Calculations on the (110) surface plane of Ca-Y compound CaY8 (I4/mmm, tetragonal) (slab thickness = 7.5 Å) with PET-MAD-S 1.6 (machine-learned potential) yield a surface energy of 1.12 J/m². With PBEsol, we obtain for Ga substituting for Mg in Mg6TiO8 (magnesium titanium oxide) (Fm-3m, cubic) (dopant: Ga, 16.7%) (remark: doubtful) a net spin magnetic moment per cell of 0.200 μ_B and a largest local magnetic moment (spin contribution) of 0.136 μ_B. With BEEF-vdW, we obtain for Sc substituting for Nb in Ta-Nb-W compound Ta2NbW5 (P-4m2, tetragonal) (site fraction 1/4) (remark: doubtful: it includes the strain energy of another functional's geometry) an energy of substitution of 1.13 eV. With PBEsol, we obtain for the (110) surface plane of Ta-Ru compound Ta2Ru (P4/mmm, tetragonal) (slab thickness = 6.7 Å) a surface energy of 2.72 J/m².